With r2SCAN meta-GGA, we obtain for Al on Cd's site at the Te core of the Frank partial of interstitial type in cubic CdTe [#216] (Burgers vector 1/3⟨111⟩, line along ⟨110⟩, fault plane (111), lowest core structure found, one defect per 18.5 Å of line) an Al nearest-neighbour distance at the dislocation core (q = +1) of 2.59 Å, a Löwdin charge on Al at the dislocation core in charge state +1 of 0.22 e, a core-centre distance of the minimum-energy site, charge +1 of 5.0 Å and an excess Voronoi volume, in the undecorated dislocation core, of the lowest-energy site for defect charge +1 of -8.4 %.